r²SCAN predicts that chalcopyrite InLiTe2 has a shear modulus of 12 GPa and a Young's modulus of 31 GPa.

r2SCAN+rVV10 gives UCl4F (I4/m) a shear modulus of 11 GPa and a Young's modulus of 27 GPa.

r²SCAN gives Zn2PtBa3 (Pnma) a shear modulus of 6 GPa and a Young's modulus of 17 GPa.

r²SCAN gives epsilon-Al8Fe5 a shear modulus of 55 GPa and a Young's modulus of 144 GPa.

r2SCAN+U predicts that BaV4O9 (P2/c) has a shear modulus of 53 GPa and a Young's modulus of 132 GPa.

r²SCAN predicts that CuMnBaAs2 (P4/nmm) has a shear modulus of 30 GPa and a Young's modulus of 76 GPa.

r²SCAN gives MoCd31Se32 (Pm-3m) a shear modulus of 33 GPa and a Young's modulus of 84 GPa.

r2SCAN+U gives Mo3Zn2K2O12 (P2_1/c) a shear modulus of 20 GPa and a Young's modulus of 51 GPa.